Calculated properties

Calculations on a surface Si atom (bonded to 3 Si, and to N of the adsorbate; 0.2 Å below the adsorbate-free surface's top heavy atom) beside intact adsorbed SiMe3(NHSiMe3) on pristine p(2×2)-reconstructed Si(100) with buckled dimers (adsorbed at an areal density of 0.85/nm²) with r²SCAN ΔSCF on r²SCAN+rVV10 geometries (remark: its lab check passed, but had no case like this; at best metastable, as a reacted form is lower) yield a BE(Si 2p3/2) relative to E_vac of the surface prior to adsorption (single-line experimental calibration) of 105.12 eV, a ΔBE(Si 2p3/2) vs. the substrate peak of 0.87 eV, an initial-state term of ΔEB(Si 2p3/2) relative to the substrate line of 0.82 eV and a ΔBE_final(Si 2p3/2) vs. substrate peak of 0.05 eV.
With r²SCAN ΔSCF on r²SCAN+rVV10 geometries, we obtain for a surface Si atom (bonded to 3 Co and Si, and to N of the adsorbate; 0.3 Å above the adsorbate-free surface's top heavy atom; one of 2 alike) beside reacted Ta(NMe2)5 (split into C8H24N4Ta (on Co and Si) and C2H6N (on Si)) on adsorbate-free CoSi2(111) cut to expose an intact Si-Co-Si sandwich layer (adsorbed at an areal density of 0.91/nm²) (remark: its lab check passed, but had no case like this; other products may be lower) a Si 2p3/2 core-electron binding energy (CEBE) from EF on a scale anchored to one measured line of 99.46 eV, a ΔBE(Si 2p3/2) vs. the substrate peak of 0.07 eV, an initial-state term of ΔEB(Si 2p3/2) relative to the substrate line of 0.05 eV and a ΔBE_final(Si 2p3/2) vs. substrate peak of 0.02 eV.
Calculations on a Si atom (bonded to O and 3 C) of intact adsorbed SiMe3(OEt) on SiO2 (amorphous, dried, strained and exposed Si, free OH: 1.4/nm²) (adsorbed at an areal density of 0.69/nm²) with PBEsol ΔSCF on r²SCAN+rVV10 geometries (remark: its lab check passed, but had no case like this; one small patch, and a learned potential made the glass; the surface is metastable, as it has a lower form) yield a BE(Si 2p3/2) relative to E_vac of the surface prior to adsorption (single-line experimental calibration) of 107.46 eV and a ΔBE(Si 2p3/2) vs. the substrate peak of -1.11 eV.
Calculations on a surface Si atom (bonded to 4 N; 3.6 Å below the adsorbate-free surface's top heavy atom) beside intact adsorbed Ti(NMe2)4 on amorphous Si3N4 with 4.3 NH2 and 4.3 NH per nm² (coverage 0.86 per nm²) with r²SCAN ΔSCF on r²SCAN+rVV10 geometries (remark: its lab check passed, but had no case like this; one small patch, and a learned potential made the glass; the surface is metastable, as it has a lower form; partly dissociated, with a bond stretched by over 18%; a bond of the surface opens) yield a BE(Si 2p3/2) relative to E_vac of the surface prior to adsorption (single-line experimental calibration) of 105.33 eV, a ΔBE(Si 2p3/2) vs. the substrate peak of 0.09 eV, an initial-state term of ΔEB(Si 2p3/2) relative to the substrate line of 0.16 eV and a ΔBE_final(Si 2p3/2) vs. substrate peak of -0.07 eV.